Q: What does r2SCAN meta-GGA give for Mo5Ge3 (I4/mcm)?
A: The first-stage gravimetric S uptake capacity is 32.2 %.

Q: What does r2SCAN meta-GGA give for FeCo7 (Fm-3m)?
A: The first-stage gravimetric S uptake capacity is 38.8 %.